Computed values

r2SCAN meta-GGA gives Sc6Mg2N in Fm-3m a mean Bader basin volume V_Bader of Sc of 18.3 Å³, a mean Bader basin volume V_Bader of Mg of 20.9 Å³ and a mean Bader basin volume V_Bader of N of 16.0 Å³.
r2SCAN meta-GGA predicts that ScAuZn11 in C2/m has a Drude plasma frequency of 5.56 eV, a √⟨v_F²⟩ of 8.37 ×10⁵ m/s, a ρ·λ of 14.1 ×10⁻¹⁶ Ω m², a minimum plasma frequency of 4.98 eV, a ħω_p (max) of 6.41 eV and a ρ_0λ along the best axis of 11.3 ×10⁻¹⁶ Ω m².
r2SCAN meta-GGA gives ScP3O9 in Cc, No. 9 an elastic stiffness C11 of 117 GPa, an elastic stiffness C12 of 27.9 GPa, an elastic stiffness C13 of 13.7 GPa, an elastic stiffness C22 of 101 GPa, an elastic stiffness C23 of 30.7 GPa and an elastic stiffness C33 of 76.2 GPa.
r²SCAN+U predicts that MgFeInO4 in Imma has a mean Bader basin volume V_Bader of Mg of 4.6 Å³, a mean Bader basin volume V_Bader of Fe of 9.8 Å³, a mean Bader basin volume V_Bader of In of 11.0 Å³ and a mean Bader basin volume V_Bader of O of 13.8 Å³.
r2SCAN meta-GGA predicts that Eu7H12Cl2 in P-6, No. 174 has a mean atomic volume of 14.8 Å^3/atom.
r²SCAN+U predicts that YCrUO6 in P-31c, No. 163 has an absolute value of the spin moment μ_S at the Cr site (SOC included) of 2.39 μB.
r2SCAN meta-GGA predicts that Yb4YO(BO3)3 in Cm, No. 8 has a zz component of the Y electric-field-gradient tensor in its principal axis system of -8.48 ×10²¹ V/m² and an Y-site field-gradient asymmetry parameter of 0.23.
r2SCAN meta-GGA gives Li4Tb3SbS8 in R-3m a conduction-band density-of-states effective mass of 0.96 m_e, a conduction-band effective DOS at room temperature of 2.4e+19 cm⁻³, an energy separation to the next conduction band of 0.00 eV, a m_h of 0.63 m_e, a density-of-states mass m_d* for holes of 1.9 m_e and an effective density of states in the valence band at room temperature of 6.7e+19 cm⁻³.